Calculated properties

Formula & System & Method & Remark & Ga 2p core-level binding energy shift relative to the Ga average in the defect-free film [eV] \\
\hline
amorphous gallium-zinc oxide (5:1 Ga:Zn) & Ga atom (with a share of the trapped electrons; neighbours O at 1.84, 1.90 and 1.96 Å; nearest metal Ga at 2.39 Å; 1.56 Å from the defect) at an O vacancy (charge 0; the missing O was bonded to 3 Ga; nearest metals Ga at 1.5 Å, Ga at 1.6 Å, Ga at 2.8 Å, Ga at 3.1 Å and Ga at 3.7 Å) & LAK ΔSCF on r²SCAN geometries & not checked against measurements; a learned potential made the glass & -0.20 \\